Computed values

According to r2SCAN+rVV10 with HSE06 band edges, a tetragonal HfO2(101)/hexagonal MoTe2(0001) junction has a valence offset (film less substrate) of -2.74 eV and a conduction offset (film less substrate) of 2.36 eV.

According to r2SCAN+rVV10 with HSE06 band edges, a trirutile Bi2MgO6(110)/cubic GaAs(110) junction has a valence offset (film less substrate) of -1.47 eV and a conduction offset (film less substrate) of -1.70 eV.

At the r2SCAN+rVV10 with HSE06 band edges level, an orthorhombic PtO2(110)/cubic CdTe(110) junction shows a valence offset (film less substrate) of -0.815 eV and a conduction offset (film less substrate) of 0.00724 eV.

At the r2SCAN+rVV10 with HSE06 band edges level, a M'-GdTaO4(010)/InSe(0001) [P-6m2] junction (remark: 4f levels left out) shows a valence offset (film less substrate) of -2.61 eV and a conduction offset (film less substrate) of 1.89 eV.